Simulation summary

2H-MoSe2, interstitial Pt by r2SCAN+rVV10 → distance from the Pt atom to its nearest neighbour, Se (charge 0) 2.31 Å
MgZn7Se8 (F-43m), interstitial Pt, an ordered alloy by DD-RSH-CAM → distance from the Pt atom to its nearest neighbour, Se (charge +2) 2.56 Å, distance from the Pt atom to its nearest neighbour, Se (charge +1) 2.36 Å, distance from the Pt atom to its nearest neighbour, Zn (charge 0) 2.37 Å